LDA predicts that polar orthorhombic (Pca21) ZrO2 with La on 3.12% of the cation sites and Ta on 3.12% of the cation sites (stress-free, one quasi-random Zr30LaTaO64 cell, uniform polarization reversal through the tetragonal structure) (remark: not checked against measurements) has a polarization switching barrier of 34.4 meV per formula unit, a relative energy of the reversed state (initial state = 0, dopants not redistributed) of -4.0 meV per formula unit and a ½ΔP on switching, c-axis component of 55.4 μC/cm2. r²SCAN+rVV10 predicts that vacancy-compensated Fe-doped Pca2₁ HfO2, Fe on 6.25% of cation sites and vacancies on 1.56% of O sites (zero stress, single Hf30Fe2O63 SQS, homogeneous polarization switching via Pbcm, O ions crossing the cation planes) (remark: not checked against measurements) has a polarization switching barrier of 151.2 meV per formula unit, a relative energy of the reversed state (initial state = 0, dopants not redistributed) of 2.8 meV per formula unit and a ½ΔP on switching, c-axis component of 68.6 μC/cm2. HSE06 on r²SCAN+rVV10 geometries predicts that vacancy-compensated Pb-doped Pca2₁ ZrO2, Pb on 3.12% of cation sites and vacancies on 1.56% of O sites (mechanically free, single SQS configuration Zr31PbO63, uniform polarization flip, spacer layers turn polar and polar layers turn into spacers) (remark: not checked against measurements) has a polarization switching barrier of 46.3 meV per formula unit. r2SCAN predicts that Ti-substituted Pca2₁ Hf0.5Zr0.5O2, 18.8% of cation sites (fully relaxed, one Hf13Zr13Ti6O64 SQS, uniform switching through the tetragonal P4_2/nmc structure) (remark: not checked against measurements; the tetragonal structure is distorted) has a polarization switching barrier of 42.3 meV per formula unit, a relative energy of the reversed state (initial state = 0, dopants not redistributed) of 0.0 meV per formula unit and a ½ΔP on switching, c-axis component of 44.3 μC/cm2.